First-principles data

Crystal	System	Functional	Remark	Shortest bond length P-In [Å]	Longest bond length P-In [Å]	Bond length P-Mo (to the adsorbate) [Å]
clean InP(110) surface	surface P atom (bonded to 3 In, and to Mo of the adsorbate; 0.4 Å below the adsorbate-free surface's top heavy atom) beside the adsorbed product of the step MoO2Cl2 → MoO2Cl* + Cl*, adsorbed at an areal density of 0.68/nm²	r²SCAN+rVV10	the product may have lower forms	2.61	2.73	2.35